Calculated properties

baddeleyite-type HfO2, substitutional F on the O site next to H at an interstitial site (F(O)–H(i)), 3-fold Hf-coordinated O site, mean distance 2.08 Å, total magnetic moment 1 μB for q = +1 and 0 μB for q = 0, metastable configuration for q = +1 by HISS (remark: one charge is never the lowest (negative U); one vibration describes it poorly; the host also self-traps holes; such values missed their lab check) -> FWHM at 0 K of the luminescence from hole capture by a centre of charge 0 0.57 eV
4H-SiC in P63mc, B on Si's site next to a vacancy of C, on the hexagonal site of C and the quasi-cubic site of Si, net spin 1 μB at charge 0 and 0 μB at charge -1 by r2SCAN (remark: such values missed their lab check) -> FWHM at 0 K of the luminescence from hole capture by a centre of charge -1 0.38 eV
beta-Si3N4, missing N atom (v(N)), N sublattice position coordinated by 3 Si atoms, mean separation 1.73 Å, total spin magnetization 0 μB (charge state +1), 1 μB (charge state 0) by r2SCAN (remark: such values missed their lab check) -> FWHM at 0 K of the luminescence from hole capture by a centre of charge 0 0.53 eV
c-Si, Sb substitutional next to Cl at an interstitial site (Sb(Si)–Cl(i)), spin magnetic moments of 1 and 0 μB in charge states +1 and 0, respectively, metastable in charge state +1 by r2SCAN (remark: it has rearranged away from the named sites; one charge is never the lowest (negative U); the pair isn't bound at some charges; such values missed their lab check) -> luminescence band width at 0 K for capture of an electron by the defect with charge +1 0.08 eV
ZnGaInO4 in No. 10, substitutional Pt on the Ga site (Pt(Ga)), cation-ordered cell, M = 1 μB at charge 0, M = 0 μB at charge -1 by r2SCAN (remark: such values missed their lab check) -> FWHM at 0 K of the luminescence from hole capture by a centre of charge -1 0.43 eV
wurtzite GaN in No. 186, substitutional Mn on the Ga site next to a missing Ga atom (Mn(Ga)–v(Ga)), spin magnetic moments of 5 and 4 μB in charge states 0 and -1, respectively by HSE06 (remark: the spin is unsure; such values missed their lab check) -> FWHM at 0 K of the luminescence from hole capture by a centre of charge -1 0.33 eV
α-quartz SiO2 in P3221, Re on Si's site, net spin 1 μB at charge 0 and 2 μB at charge -1, in a metastable form at charge -1 by DD-r2SCAN (remark: a lower electronic state was found; such values missed their lab check) -> luminescence band width at 0 K for capture of an electron by the defect with charge 0 0.67 eV, FWHM at 0 K of the luminescence from hole capture by a centre of charge -1 0.63 eV
monoclinic ZrO2 in P21/c, Co on Zr's site, net spin 4 μB at charge -1 and 3 μB at charge -2 by HSE06 (remark: such values missed their lab check) -> luminescence band width at 0 K for capture of an electron by the defect with charge -1 0.55 eV
wurtzite AlN, substitutional C on the N site (C(N)), spin magnetic moments of 2 and 1 μB in charge states +1 and 0, respectively by HISS (remark: such values missed their lab check) -> luminescence band width at 0 K for capture of an electron by the defect with charge +1 0.61 eV
β-Ga2O3 in No. 12, missing O atom next to a missing O atom (v(O)–v(O)), O sites: CN = 3 to Ga, d_avg = 1.91 Å, and CN = 3 to Ga, d_avg = 1.87 Å, M = 1 μB (q = +1), 0 μB (q = 0), metastable at q = 0 by HSE06 (remark: one charge is never the lowest (negative U); the host also self-traps holes; such values missed their lab check) -> FWHM at 0 K of the luminescence from hole capture by a centre of charge 0 0.47 eV
sinoite (Si2N2O), missing Si atom (v(Si)), spin magnetic moments of 0 and 1 μB in charge states 0 and -1, respectively, metastable in charge state -1 by HSE06 (remark: one charge is never the lowest (negative U); such values missed their lab check) -> luminescence band width at 0 K for capture of an electron by the defect with charge 0 0.71 eV, FWHM at 0 K of the luminescence from hole capture by a centre of charge -1 0.69 eV